Simulation summary

1. gaseous Si(nPr)Cl3, name: trichloro(propyl)silane: ωB97M-V//ωB97X-D3(BJ) E(cation//cation) − E(cation//neutral) -0.85 eV